When the (100) surface plane of BaMnCoP2 (No. 119) (7.6 Å film) is calculated with DFT (r2SCAN) (remark: doubtful), the magnetization M is 0.54 μ_B/atom.
When neutral Te on the Cd site (Te_{Cd}) in Cd2HgSTe2 (No. 119) (30-atom cell) is calculated with DFT (PBEsol), the mean outward NN displacement Δr around the defect is 0.047 Å and the largest displacement magnitude among host-lattice atoms is 0.404 Å.
We ran hybrid DFT (HSE06) on ZrIr3B4 (No. 176) and found that its density of states within about 0.4 eV of the Fermi energy is 0.207 states/eV per atom.
We ran DFT (r2SCAN) on ordered K0.75Na0.25CuS (No. 12) and found that its E_f is -0.83 eV atom⁻¹.